Calculated properties

At the r²SCAN+rVV10 level, copper vanadium telluride in P3m1 shows a heat of formation of -0.15 eV/atom.
At the r²SCAN level, Ca<sub>6</sub>Ir in R-3 shows a heat of formation of -0.18 eV/atom.
At the HSE06+D3 level, ilmenite-type magnesium metasilicate shows a heat of formation of -2.95 eV/atom. In the lab, it shows a formation enthalpy of -1490 kJ/mol (ilmenite, 298 K).
At the r²SCAN level, B<sub>8</sub>Hf<sub>4</sub>InPbTa<sub>2</sub> in P3m1 shows a heat of formation of -0.68 eV/atom.
According to r²SCAN, HfInS<sub>4</sub>Y in Cmcm has a heat of formation of -1.64 eV/atom.
At the r²SCAN level, Hf3Os2Au2 in I4/mmm shows a heat of formation of -0.64 eV/atom.
According to r²SCAN+rVV10, SSeTi<sub>4</sub> in P4mm has a heat of formation of -0.96 eV/atom.
According to r²SCAN, H<sub>7</sub>Pd<sub>8</sub> in Fm-3m has a heat of formation of -0.06 eV/atom.
At the r²SCAN+rVV10 level, vanadium dioxide fluoride in P2<sub>1</sub>2<sub>1</sub>2<sub>1</sub> shows a heat of formation of -2.67 eV/atom.
According to r²SCAN, GdAl23GeSi5O48 in P1 has a heat of formation of -3.15 eV/atom.
According to r²SCAN, Al<sub>2</sub>Fe<sub>2</sub>Pt in I4/mmm has a heat of formation of -0.55 eV/atom.
According to r²SCAN, Li2BiNbO6 in R3 has a heat of formation of -2.04 eV/atom.
According to r²SCAN, LaO<sub>6</sub>TeY in P2<sub>1</sub>2<sub>1</sub>2<sub>1</sub> has a heat of formation of -2.74 eV/atom.
According to r²SCAN, CaPb<sub>6</sub>Pu in Fm-3m has a heat of formation of -0.38 eV/atom.
According to r²SCAN+rVV10, Cd<sub>8</sub>Hg<sub>2</sub>MgS<sub>12</sub>Tc in P1 has a heat of formation of -0.65 eV/atom.
According to r²SCAN, triclinic GdGe39SbTe8Se31 in P1 has a heat of formation of -0.17 eV/atom.